DD-r2SCANH with spin-orbit coupling predicts that Ge1 O6 Sb1 Tl1 (P312) has a DD-r2SCANH minimum direct gap minus fundamental gap of 0.19 eV.